## K2VSe3 (#2)
r²SCAN+rVV10 results
energy above the ground-state hull: 11 meV per atom
cohesive energy: 3.70 eV per atom
theoretical density: 3.37 g/cm³

## vacancy-ordered double perovskite Rb2PdCl6 (Fm-3m)
hybrid DFT (HSE06) results
theoretical band gap E_g: 2.3 eV